With r²SCAN, we obtain for a (110)-oriented surface of BaAu2O4 (I41/a) (terminated by a half-occupied layer of Au, with O beneath) an energy of filled surface states above the top of the valence band of 0.32 eV and a depth of empty surface states below the conduction band minimum of 0.95 eV.